DFT results

Q: What does GGA-PBE give for the neutral H interstitial in ordered Si₀.₅Sn₀.₅ [P1] (32-atom cell, Si-rich) (remark: doubtful: it includes the strain energy of another functional's geometry)?
A: The formation energy is 0.98 eV.

Task: estimate the GGA-PBE result for Hg4TeSe3 [P-43m].
Answer: density 7.531 g/cm³, mean distance to the nearest neighbour 2.742 Å, lattice constant a 6.360 Å, mean distance from Te to its 4 nearest neighbours 2.835 Å and mean distance from Se to its 4 nearest neighbours 2.728 Å